Simulation summary

formula & symmetry & system & theory & remark & result \\
\hline
Ca2(C2O4)Cl2·2H2O & C2/m & C vacancy, in equilibrium with the phases into which the crystal would decompose & r2SCAN with HSE06 band edges & further charges may be stable & E_form (EF at midgap) 3.42 eV \\
C15 Fe2Y(100) & Fd-3m & outermost layer half a plane of Fe, subsurface Y & r²SCAN & - & out-of-plane displacement of outer iron atoms (positive away from the slab centre) -0.24 Å \\
C2H9BKN & P21/c & silicon incorporated on the nitrogen sublattice (SiN), in equilibrium with the competing phases the host would decompose into & r2SCAN+rVV10 with HSE06 band edges & - & E_form (EF at midgap) 1.17 eV \\
V3TiN4 & Pm-3m & dilute Cu impurity & r²SCAN & it replaces V & dissolution enthalpy under solute-saturated conditions 1.79 eV; volume difference relative to the pure host -0.7 Å³ per solute atom \\